Computed values

* gaseous WCl5(AsH3)⁻, triplet, anion of: (arsine)pentachlorotungsten: ωB97M-V//ωB97X-D3(BJ) (remark: the singlet is spin-contaminated, so the true gap is probably about twice this) electronic energy of the singlet relative to the triplet 0.32 eV
* amorphous In-Ga oxide (In:Ga = 1:5), O atom (bonded to 1 In and 2 Ga; 3.74 Å from the defect) at interstitial H (charge +1; as a hydroxyl; nearest metals Ga at 2.5 Å, Ga at 2.5 Å, Ga at 2.7 Å, Ga at 2.8 Å and Ga at 3.1 Å): r2SCAN (remark: not checked against measurements; a learned potential made the glass; without the cell's charged background, about 0.2 eV higher per unit of positive charge; with the core hole its sign may differ) initial-state O 1s binding-energy shift (relative to its element's mean in the defect-free film) -0.04 eV, initial-state O 1s binding-energy shift (relative to the same atom without the defect) 0.30 eV
* interstitial H near the interface of ZrO2/SiO2 on Si(001), 6.5 Å into the Si from interface 1, the upper (001) face of Si against SiO2, bonded to 2 Si at charge +1, bonded to 1 Si at charge -1: HSE06 (remark: one site in one model; a metastable level; this method missed its lab check) transition level above valence band of Si (0/-1) 0.68 eV, transition level below conduction band of Si (0/-1) 0.45 eV, transition level above valence band of amorphous SiO2 (0/-1) 4.66 eV, transition level below conduction band of amorphous SiO2 (0/-1) 2.81 eV, transition level above valence band of amorphous ZrO2 (0/-1) 3.78 eV, transition level below conduction band of amorphous ZrO2 (0/-1) 1.28 eV
* electron ionization of gaseous IrBr(CO) with neutral loss of IrBr to leave CO⁺ and 2 free electrons: PBE0-D3(BJ)//ωB97X-D3(BJ) (remark: not checked against measurements) thermochemical threshold energy at 0 K 16.75 eV
* gas-phase dissociative ionization e⁻ + BH(OMe)2 → B(OMe)2⁺ + H + 2 e⁻: PBE0-D3(BJ)//ωB97X-D3(BJ) (remark: not checked against measurements) thermochemical threshold energy at 0 K 10.47 eV
* single adatom of Cu on Ru(0001) with one quarter of its top-layer sites taken by Ni: RPBE (remark: the same calculation in r2SCAN+rVV10 missed its lab check on metal adatoms; the added element's arrangement is assumed) adsorption energy from the free atom (negative if bound) -2.695 eV
* alpha-diplatinum silicide: RPBE + Boltzmann transport with electron-phonon scattering (remark: the same calculation in r2SCAN missed its lab check) phonon-limited resistivity at 295 K (along a) 5.23 μΩ cm, phonon-limited resistivity at 295 K (along c) 3.76 μΩ cm, phonon-limited resistivity at 295 K (from the conductivity's mean over directions) 4.63 μΩ cm, electron mean free path at 295 K, as ρλ over the phonon-limited resistivity 27.9 nm
* amorphous In-Ga-Zn oxide (In:Ga:Zn = 2:1:1), Ga atom (bonded to 5 O; 3.19 Å from the defect) at interstitial H (charge -1; as H on metal; nearest metals In at 1.9 Å, In at 2.0 Å, Ga at 3.2 Å, Ga at 3.3 Å and In at 3.3 Å): LAK on r2SCAN geometries (remark: such values missed their lab check; a learned potential made the glass; usually not the lowest form at this charge) quadrupole coupling C_Q of ⁷¹Ga 9.2 MHz